Calculated properties

Calculations on the complex formed by a substitutional Ge impurity and interstitial Cu (Ge$_{\mathrm{Si}}$–Cu$_{\mathrm{i}}$) in diamond cubic Si (space group Fd$\bar{3}$m, #227) (charge 0, spin 1/2, about C2v symmetry, nucleus: Ge with 4 Si at 2.39 to 2.44 Å and 1 Cu at 2.79 Å, part of the defect, 2.79 Å from the atom with the most spin) with DD-PBE0 on HSE06 geometries (remark: probably depends on the cell's size) yield a net spin on the atom (in its Voronoi cell) of 0.009 electrons.
With HSE06 hybrid DFT, we obtain for the complex formed by La at the Zr position and interstitial H (La$_{\mathrm{Zr}}$–H$_{\mathrm{i}}$) in HfZrO$_4$ (space group Pc, #7) (polar orthorhombic phase, Hf and Zr in alternate (001) planes, charge -1, spin 1/2, about C1 symmetry, nucleus: La with 8 O at 2.21 to 2.93 Å and 1 H at 2.94 Å, part of the defect, 4.03 Å from the atom with the most spin) (remark: this charge is never the stable one) a net spin on the atom (in its Voronoi cell) of 0.002 electrons, a net d spin on the atom (in its PAW sphere) of 0.001 electrons and a net f spin on the atom (in its PAW sphere) of 0.001 electrons.
With DD-PBE0 on HSE06 geometries, we obtain for vanadium at the Ti position in tetragonal SrTiO$_3$ (charge 0, spin 1/2, about C1 symmetry, nucleus: Ti with 6 O at 1.87 to 2.05 Å, 3.87 Å from the atom with the most spin, mean of 2 alike) (remark: some of the distortion may be the host's own) a net spin on the atom (in its Voronoi cell) of 0.010 electrons.
Calculations on Ru at the Sn position (Ru$_{\mathrm{Sn}}$) in rutile SnO$_2$ (space group P4$_2$/mnm, #136) (charge 0, spin 1, about D2h symmetry, nucleus: Ru with 6 O at 1.98 to 2.01 Å, part of the defect and with the most spin) with r²SCAN on HSE06 geometries yield a net spin on the atom (in its Voronoi cell) of 1.493 electrons.
With r²SCAN on HSE06 geometries, we obtain for the complex formed by C at the O position and Mg at the Hf position (C$_{\mathrm{O}}$–Mg$_{\mathrm{Hf}}$) in monoclinic HfO$_2$ (space group P2$_1$/c, #14) (charge -1, spin 1/2, on the O site with 3 Hf at a mean 2.08 Å, about C1 symmetry, nucleus: Hf with 7 O at 2.03 to 2.23 Å, 3.08 Å from the atom with the most spin) (remark: this charge is never the stable one) a net spin on the atom (in its Voronoi cell) of 0.015 electrons.
Calculations on Mn at the Zr position (Mn$_{\mathrm{Zr}}$) in monoclinic ZrO$_2$ (charge -1, spin 2, about C1 symmetry, nucleus: Zr with 7 O at 2.05 to 2.28 Å, 3.13 Å from the atom with the most spin) with PBEsol on HSE06 geometries yield a net spin on the atom (in its Voronoi cell) of 0.007 electrons.
With DD-PBE0 on HSE06 geometries, we obtain for the complex formed by Ge at the La position and Si at the La position (Ge$_{\mathrm{La}}$–Si$_{\mathrm{La}}$) in hexagonal La$_2$O$_3$ (space group P$\bar{3}$m1, #164) (charge -1, spin 1/2, about C1 symmetry, nucleus: La with 7 O at 2.36 to 2.80 Å, 3.41 Å from the atom with the most spin) (remark: this charge is never the stable one) a net spin on the atom (in its Voronoi cell) of 0.029 electrons.
With PBEsol on HSE06 geometries, we obtain for the complex formed by Si at the In position and interstitial H (Si$_{\mathrm{In}}$–H$_{\mathrm{i}}$) in zincblende InP (space group F$\bar{4}$3m, #216) (charge +1, spin 1/2, about C3v symmetry, nucleus: P with 4 In at 2.55 to 2.56 Å, 8.67 Å from the atom with the most spin, mean of 3 alike) (remark: this charge is never the stable one) a net spin on the atom (in its Voronoi cell) of 0.017 electrons.
Calculations on Re at the Ti position (Re$_{\mathrm{Ti}}$) in rutile TiO$_2$ (charge 0, spin 3/2, about D2h symmetry, nucleus: O with 3 Ti at 1.92 to 2.00 Å, 4.62 Å from the atom with the most spin, mean of 4 alike) with r²SCAN on HSE06 geometries yield a net spin on the atom (in its Voronoi cell) of 0.002 electrons.
With r²SCAN on HSE06 geometries, we obtain for the complex formed by Sc at the Si position and the C vacancy (Sc$_{\mathrm{Si}}$–V$_{\mathrm{C}}$) in 4H-SiC (space group P6$_3$mc, #186) (4H polytype, charge 0, spin 1/2, on the hexagonal site of C and the quasi-cubic site of Si, about Cs symmetry, nucleus: Si with 4 C at 1.88 to 1.89 Å, 3.01 Å from the atom with the most spin, mean of 2 alike) a net spin on the atom (in its Voronoi cell) of 0.012 electrons.
With r²SCAN on HSE06 geometries, we obtain for a substitutional Cd impurity (Cd$_{\mathrm{C}}$) in C (space group Fd$\bar{3}$m, #227) (charge +1, spin 3/2, about Td symmetry, nucleus: C with 4 C at 1.54 to 1.56 Å, 2.55 Å from the atom with the most spin, mean of 12 alike) a net spin on the atom (in its Voronoi cell) of 0.015 electrons.
With r²SCAN on HSE06 geometries, we obtain for the complex formed by Mg at the In position and Si at the In position (Mg$_{\mathrm{In}}$–Si$_{\mathrm{In}}$) in bixbyite In$_2$O$_3$ (charge +1, spin 1/2, on the In site with 6 O at a mean 2.18 Å and the In site with 6 O at a mean 2.19 Å, about C1 symmetry, nucleus: Si with 4 O at 1.66 to 1.70 Å, part of the defect, 2.81 Å from the atom with the most spin) (remark: a lower, rearranged state exists) a net spin on the atom (in its Voronoi cell) of -0.005 electrons.
Calculations on Cr at the Si position (Cr$_{\mathrm{Si}}$) in sinoite (Si$_2$N$_2$O) (charge -1, spin 3/2, about C1 symmetry, nucleus: Si with 1 O at 1.62 Å and 3 N at 1.66 to 1.74 Å, 3.02 Å from the atom with the most spin) with HSE06 hybrid DFT yield a net spin on the atom (in its Voronoi cell) of 0.011 electrons, a net s spin on the atom (in its PAW sphere) of 0.002 electrons, a net p spin on the atom (in its PAW sphere) of 0.004 electrons and a net d spin on the atom (in its PAW sphere) of 0.003 electrons.
Calculations on the complex formed by C at the Al position and Zr at the Al position (C$_{\mathrm{Al}}$–Zr$_{\mathrm{Al}}$) in corundum (Al$_2$O$_3$) (charge +1, spin 1/2, about C3 symmetry, nucleus: Al with 6 O at 1.77 to 2.21 Å, 3.0 Å from the atom with the most spin, mean of 3 alike) with r²SCAN on HSE06 geometries (remark: this charge is never the stable one) yield a net spin on the atom (in its Voronoi cell) of 0.003 electrons.
Calculations on the complex formed by C at the N position and Si on the N site (C$_{\mathrm{N}}$–Si$_{\mathrm{N}}$) in beta-Si$_3$N$_4$ (charge +1, spin 1/2, on the N site with 3 Si at a mean 1.73 Å and the N site with 3 Si at a mean 1.73 Å, about C1 symmetry, nucleus: Si with 3 N at 1.73 to 1.76 Å and 1 C at 1.86 Å, 2.88 Å from the atom with the most spin) with DD-PBE0 on HSE06 geometries (remark: this charge is never the stable one) yield a net spin on the atom (in its Voronoi cell) of 0.009 electrons.
Calculations on Fe at the Al position (Fe$_{\mathrm{Al}}$) in wurtzite AlN (charge +1, spin 2, about C3v symmetry, nucleus: Fe with 4 N at 1.89 to 1.91 Å, part of the defect and with the most spin) with PBEsol on HSE06 geometries yield a net spin on the atom (in its Voronoi cell) of 3.157 electrons.